RbSr2TaO5 (space group No. 71), (010) face, film 12.5 angstroms in thickness; EV93; VBM depth below vacuum: 4.31 eV